Simulation summary

crystal, case, method, remark, "relative change in interlayer spacing from the bulk value for cation layers 1 and 2 (layer 1 at the surface, mean of the two faces) [%]", "relative change in interlayer spacing from the bulk value for cation layers 2 and 3 (layer 1 at the surface, mean of the two faces) [%]", "relative change in interlayer spacing from the bulk value for cation layers 3 and 4 (layer 1 at the surface, mean of the two faces) [%]"
a free-standing (100) film of 6 cation layers cut from polar orthorhombic (Pca21) ZrO2, "polar axis c, with 2 × (O replaced by NH) on each face per 26 Å² cell", r²SCAN+rVV10, not checked against measurements, -3.0, 0.4, 0.4